Calculated properties

Calculations on a surface Si atom (bonded to O and 2 Si, and to O of the adsorbate; 1.5 Å below the adsorbate-free surface's top heavy atom) beside reacted CO2 (inserted into a surface Si-Si bond) on Si(100)-(2×1), with one OH and one H on each dimer, and every OH on the same side of the row (coverage 0.85 per nm²) with r2SCAN ΔSCF on r2SCAN+rVV10 geometries (remark: other products may be lower) yield a core-level Si 2p3/2 binding energy (from the vacuum level of the adsorbate-free surface, calibrated to one measured line) of 105.37 eV, a core-level Si 2p3/2 binding-energy shift (relative to the substrate's own line) of 1.80 eV, an initial-state part of the Si 2p3/2 shift (relative to the substrate's own line) of 1.06 eV and a final-state (screening) part of the Si 2p3/2 shift (relative to the substrate's own line) of 0.74 eV.